As in an interstitial position in Zn4SeS3 (No. 215) (an ordered alloy) was studied in r2SCAN meta-GGA (remark: the guest may have taken a host atom's site), where its shortest As–S separation, defect charge +3 equals 2.33 Å.